According to GGA-PBEsol, NaReO₃ (space group Pm3̄m, No. 221) has a formation energy of -1.8 eV per atom.
At the r²SCAN level, Sr₂MgMoN₄ (space group I4̄, No. 82) shows a formation energy of -1.0 eV per atom.
At the r²SCAN level, Zn4Si4Sb3As5 (space group P1) shows a formation energy of -0.2 eV per atom.
According to r²SCAN, CaMnZnP₂ (space group P2/m, No. 10) has a formation energy of -0.9 eV per atom.
According to rev-vdW-DF2, (S₂Cl₂)(I₂) (space group C2/c, No. 15) has a formation energy of -0.1 eV per atom.
According to r2SCAN+rVV10, BaAlGeF (space group P4/nmm, No. 129) has a formation energy of -1.9 eV per atom.
According to r2SCAN+rVV10, BaCa₂Bi₂ (space group P3̄m1, No. 164) has a formation energy of -1.1 eV per atom.
At the r²SCAN level, MoSi2-type Ti₂Zn shows a formation energy of -0.2 eV per atom.
According to r²SCAN, Ta₃NbN₆ (space group Cmm2, No. 35) has a formation energy of -1.2 eV per atom.
According to r2SCAN+rVV10, cubic BaTiO3 (space group Pm-3m) has a formation energy of -3.5 eV per atom. Measurements on BaTiO3 (P4mm) find a formation enthalpy of -1659.8 kJ/mol (298 K).
According to r²SCAN, RhHgCd (space group I4/mmm, No. 139) has a formation energy of 0.0 eV per atom.
At the r²SCAN level, Ti3TcH4 (space group P4/mmm) shows a formation energy of -0.5 eV per atom.